First-principles data

## tetragonal ClNiO3Sr2 [P4/nmm, #129]
rMGGAC results
density of states within about 0.4 eV of the Fermi level: 0.212 states/eV per atom
spin polarisation near the Fermi level: 84.29 %
largest spin moment on one atom: 1.045 μB

## monoclinic Au5InPd6 [P2/m, #10], at the lattice parameters of Pd6Au5Ag
DFT (PBEsol) results
density of states within about 0.4 eV of the Fermi level: 0.579 states/eV per atom
shear modulus (Hill average): 44.94 GPa
Young's modulus (Hill average): 125.2 GPa
Poisson's ratio (Hill average): 0.393
longitudinal speed of sound in a polycrystal: 4.082 km/s
transverse speed of sound in a polycrystal: 1.711 km/s

## trigonal HfS7Sn3Te [P3m1, #156]
optB88-vdW results
density of states within about 0.4 eV of the Fermi level: 0.176 states/eV per atom

## orthorhombic Al2Cu2Hf2IrPt [Fmm2, #42]
MS0 results
density of states within about 0.4 eV of the Fermi level: 0.445 states/eV per atom

## Zr2FeSi3 [P63/mmc]
r2SCAN meta-GGA results
density of states within about 0.4 eV of the Fermi level: 0.631 states/eV per atom

## hexagonal Al6AuCuLa6Si4 [P-62m, #189]
DFT (PBEsol) results
density of states within about 0.4 eV of the Fermi level: 0.475 states/eV per atom

## Ag2TiGaO4 [C2/m]
DFT (PBEsol) results
density of states within about 0.4 eV of the Fermi level: 0.329 states/eV per atom

## triclinic C20H20F6O4PS12 [P-1, #2], +1.5% uniaxial deformation along [010]
TM results
density of states within about 0.4 eV of the Fermi level: 0.068 states/eV per atom